Computed values

| Crystal | Space group | Case | Theory | Remark | Result |
|---|---|---|---|---|---|
| amorphous In-Ga-Zn oxide (In:Ga:Zn = 3:1:1) | - | O atom (neighbours Zn at 1.94 Å (which has 4 O), Zn at 1.96 Å (4 O), In at 2.09 Å (6 O), In at 2.29 Å (5 O)), defect-free, quenched sample 6, 1 eV broadening, energy scale calibrated to ZnO's measured peak | r²SCAN with half a core hole | not checked against measurements; a learned potential made the glass | peak cross-section of the O K-edge absorption (1st of 3 peaks) 1.09 Mb; peak cross-section of the O K-edge absorption (2nd of 3 peaks) 0.87 Mb; peak cross-section of the O K-edge absorption (3rd of 3 peaks) 0.55 Mb |
| Sb2Te3 | - | Te knock-on, tetradymite, 6 × Sb coordination, 140-atom box at 0 K, r2SCAN+rVV10 equilibrium lattice, recoil about 3° off [10-10] and 36° off a bond, impact parameter 1.9 Å to the Sb atom 2.6 Å downstream | r²SCAN molecular dynamics | - | greatest kinetic energy of any other atom (after a recoil of 6.91 eV) 1.3 eV; greatest kinetic energy of any other atom (after a recoil of 9.95 eV) 1.9 eV; greatest kinetic energy of any other atom (after a recoil of 10.9 eV) 2.1 eV; greatest kinetic energy of any other atom (after a recoil of 11.9 eV) 2.3 eV |
| Si–O bond cleavage in Si(OH)F2-OSi(OH)3 (SiO2 cluster model) by two HF molecules in aqueous solution | - | microsolvated by 3 additional H2O, c(preassociated etchant) = 1 mol/L, competing associative path, not the lowest path found | LC-ωPBE-D3(BJ)/SMD//B3LYP-D4 | this method missed its lab check | Gibbs energy barrier at 25 °C (largest rise from the reactants or any minimum reached first) 42.5 kJ/mol |
| amorphous indium gallium zinc oxide with an atomic ratio of In:Ga:Zn = 2:3:1 | - | O atom (bonded to 2 Ga and 1 Zn; 3.08 Å from the defect) at interstitial H (charge -1; as H on metal; nearest metals In at 1.7 Å, Zn at 2.7 Å, Zn at 2.9 Å, Ga at 3.3 Å and Ga at 3.8 Å) | HSE06 on r²SCAN geometries | such values missed their lab check; a learned potential made the glass; usually not the lowest form at this charge; includes a lasting rearrangement of the glass | quadrupole coupling C_Q of ¹⁷O 5.67 MHz |
| α-cristobalite SiO2(101) with a single-silanol density of 4.9 nm⁻² | - | band of the C-C stretch of CH bonded to two C and Hf (the higher in wavenumber of 2 such; 2 modes per cell) at the reacting site after the step O-Hf(C5H5)(NMe2)(OH)* + H2O → O-Hf(C5H5)(OH)2* + HNMe2 (earlier: HfCp(NMe2)3 binds at O-H and loses NMe2 as HNMe2, then H2O replaces the grafted group's NMe2 with OH, releasing HNMe2), lateral cell size 1.6 nm² | rev-vdW-DF2 | such values missed their lab check in r2SCAN+rVV10; the product may have lower forms | harmonic wavenumber (intensity-weighted mean) 1356 cm-1 |
| rutile O2Ti | P42/mnm | Ru-on-Ti substitution, charge 0, spin 1, about D2h symmetry, nucleus: Ti with 6 O at 1.91 to 1.99 Å, 2.93 Å from the atom with the most spin, mean of 2 alike | PBEsol on HSE06 geometries | - | net spin on the atom (in its Voronoi cell) -0.002 electrons |
| monoclinic HfO2 | P21/c | La on Hf's site next to Ta on Hf's site, charge +1, spin 1/2, about C1 symmetry, nucleus: Ta with 7 O at 1.89 to 2.23 Å, part of the defect, 3.91 Å from the atom with the most spin | HSE06 | transition-metal guests' couplings missed their lab check; the PAW potential made test molecules' isotropic parts too large; the isotropic part lacks core polarization; in a test radical the isotropic part was over 25% off the all-electron value | isotropic ¹⁸¹Ta hyperfine coupling a -0.56 MHz |
| the reaction (CH3)3CNH2* → CH3C(CH2)(CH3)NH2* + H* on Mo(110) precovered with 1.8 CH2CHCHCH2 per nm² | - | 1.12 nm² cell | rev-vdW-DF2 | this method missed its lab check on clean surfaces' barriers; the layer has a lower arrangement that the search missed; any barrier to entering the layer is left out | energy of the transition state relative to the gas-phase reactant -0.54 eV |
| F/W(100) with 1.3 F atoms nm⁻² adsorbed on the originally clean surface | - | lateral cell area of 0.80 nm² | r²SCAN+rVV10 | r2SCAN+rVV10's magnetism here may be an artefact | mean Bader charge (added F bonded to 1 W) -0.69 e; mean F-W bond length (added F bonded to 1 W) 1.890 Å |
| polar orthorhombic (Pca21) ZrO2 with uncompensated vacancies on 3.12% of the O sites | - | (111) film at 0% biaxial strain, Zr32O62 cell, uniform polarization reversal through the tetragonal structure | r²SCAN+rVV10 | this method missed its lab check; real films switch at far lower fields | intrinsic coercive field from the path's steepest slope (forward) 11.4 MV/cm; intrinsic coercive field from the path's steepest slope (backward) 11.4 MV/cm |
| perovskite CaTiO3 with 1 Ca vacancy and 1 O vacancy in 8 formula units | - | lowest arrangement found, stress-free, space group P1, pseudocubic axes a ≤ b ≤ c | PBEsol | not checked against measurements; the perovskite cell's tilts and polarity may come from its cation order; functionals give different space groups | mean bond angle at the anions that join octahedra 154.5 degrees; largest deviation of a cell angle from 90° 1.1 degrees |
| theta-Al2O3 | - | complex formed by a Mg-on-Al substitution and a F-on-O substitution, charge -1, spin 1/2, on the O site with 3 Al at a mean 1.83 Å and the Al site with 6 O at a mean 1.93 Å, about C1 symmetry, nucleus: O with 2 Al at 1.74 to 1.79 Å and 1 Mg at 1.99 Å, 3.46 Å from the atom with the most spin | HSE06 | this charge is never the stable one | net p spin on the atom (in its PAW sphere) 0.025 electrons |
| amorphous SiO2 on amorphous InGaZnO4 | - | O atom (bonded to 1 Si at 1.68 Å and 2 In at 2.11 to 2.29 Å; 2.8 Å from the defect's centre; 0.3 Å into the amorphous SiO2 from the interface) at an O vacancy with added Cl (charge +1; 1.5 Å into the amorphous InGaZnO4 from the interface) in a stack | HSE06 ΔSCF | atoms' shifts narrowly missed their lab check; one small model of the interface; includes this model's interface dipole | core-level O 1s binding-energy shift (relative to the mean line inside the amorphous InGaZnO4 without the defect) 1.99 eV |
| non-crystalline In-Ga oxide of metal composition In:Ga = 3:1 | - | O atom (bonded to 2 In and 1 Ga; 2.96 Å from the defect) at interstitial H (charge -1; as H on metal; nearest metals Ga at 1.7 Å, In at 2.3 Å, Ga at 2.9 Å, Ga at 3.2 Å and In at 3.3 Å) | r²SCAN | such values missed their lab check; a learned potential made the glass; usually not the lowest form at this charge | quadrupole coupling C_Q of ¹⁷O 4.95 MHz; field-gradient asymmetry η 0.34 |
| gaseous NiCl2(NH3) | - | name: amminedichloronickel | r²SCAN-D4//ωB97X-D3(BJ) | not checked against measurements; this method's vertical and adiabatic electronic energies are in an impossible order, so at least one is poor | vertical ionization energy 9.35 eV |
| dimerized Ge(100) (2×1) fully covered by OH/H pairs, one per dimer, with the OH groups in line along one side of the row | - | F atom (in F5W; bonded to W) of the adsorbed product of the step O-H* + WF6 → O-WF5* + HF, surface coverage 0.78 nm⁻² | HSE06 ΔSCF on r²SCAN+rVV10 geometries | not checked against measurements; the product may have lower forms; less sure, as electrons probably drifted into a level that the hole pulls down | core-level F 1s binding-energy shift (relative to F bonded to W in gaseous WF6) -3.83 eV |
| NiCl adsorbed on Al/Ni-terminated NiAl(110) precovered with 22.4 Ni per nm² | - | 0.94 nm² cell | RPBE//rev-vdW-DF2 | the same calculation in rev-vdW-DF2 missed its lab check on clean surfaces; the surface itself rearranges; the layer rearranges into a higher form than its reference, and a lower one may exist; an adsorbed state may be short-lived | formation energy (against Ni(s), HCl(g) and H2(g)) -1.66 eV; change in adsorption energy from the clean surface (positive if weaker) -1.45 eV |
| Br-adsorbed GaAs(110) (θ = 8.9 Br/nm², initially adsorbate-free surface) | - | reaction 1/2 Br2(g) → Br(surface), lateral cell area of 1.35 nm² | RPBE//r²SCAN+rVV10 | r2SCAN+rVV10 missed its lab check on metals; a rebuilt layer, which a real surface needn't reach | mean reaction energy (from zero up to this coverage) -1.11 eV; mean reaction energy (from 5.9 per nm² up to this coverage) -0.92 eV |
| one H2 molecule on free-standing trigonal-prismatic (1H) monolayer MoS2 with a single-ring pore of three Mo and three S columns | - | chemisorbed | r²SCAN+rVV10 | one such state, which may not be the lowest | largest displacement of an atom of the sheet 0.09 Å; net spin moment 0.00 μB; size of the largest atomic moment that opposes the main one (in its PAW sphere) 0.57 μB; size of the largest atomic moment (in its PAW sphere) 0.57 μB |
| MgO | Fm-3m | B on Mg's site next to a vacancy of O, charge +2, spin 1/2, about Cs symmetry, nucleus: O with 6 Mg at 2.08 to 2.13 Å, 2.08 Å from the atom with the most spin, mean of 2 alike | r²SCAN on HSE06 geometries | - | quadrupole coupling eQVzz/h of ¹⁷O -0.50 MHz; net spin on the atom (in its Voronoi cell) 0.024 electrons |
| rhombohedral Ga2O3 | R-3c | corundum-type, [10-10] tensile loading, remaining stresses kept at zero | r²SCAN | - | transverse strain (perpendicular to the load and to [-12-10], at 1% tensile strain) -0.2 %; transverse strain (perpendicular to the load and to [-12-10], at 2.5% tensile strain) -0.5 %; transverse strain (perpendicular to the load and to [-12-10], at 5% tensile strain) -0.8 %; transverse strain (perpendicular to the load and to [-12-10], at 7.5% tensile strain) -1.0 %; transverse strain (perpendicular to the load and to [-12-10], at 8.8% tensile strain) -0.9 %; transverse strain (perpendicular to the load and to [-12-10], at 10% tensile strain) -0.7 % |
| surface reaction CH3CH2OH_ads → CH2CH2OH_ads + H_ads on Rh(111) with 3.0 × 10¹⁴ cm⁻² of preadsorbed CH2CHCH2 | - | simulation cell of 1.01 nm² in the surface plane | harmonic transition-state theory on rev-vdW-DF2 | this method missed its lab check on clean surfaces' barriers; any barrier to entering the layer is left out | log10 of the reaction probability per collision from the gas (300 °C, if the layer doesn't block it) -5.9 |
| V_O–F complex near the Al2O3/In0.5Ga0.5As(110) interface | - | in amorphous Al2O3, 0.3 Å from interface 1, where Al2O3 meets the top (110) surface of In0.5Ga0.5As | r²SCAN | one site in one model; includes a wider rearrangement of the stack; not checked against measurements | binding energy (positive if bound) relative to a free F atom (charge 0 before and after) 3.83 eV; binding energy (positive if bound) relative to a free F atom (Fermi level at the VBM of In0.5Ga0.5As) 4.57 eV; binding energy (positive if bound) relative to a free F atom (Fermi level at mid-gap of In0.5Ga0.5As) 4.48 eV; binding energy (positive if bound) relative to a free F atom (Fermi level at the CBM of In0.5Ga0.5As) 4.38 eV |
| N on O's site in amorphous Ga-Zn oxide (Ga:Zn = 1:1) | - | mean over sites | HSE06 | a learned potential made the glass; not checked against measurements, and a related check on crystals missed; a single hole may be bound too weakly | transition level below conduction band (+1/0) 1.59 eV; transition level below conduction band (0/-1) 1.24 eV; transition level above valence band (+1/0) 1.35 eV; transition level above valence band (0/-1) 1.70 eV |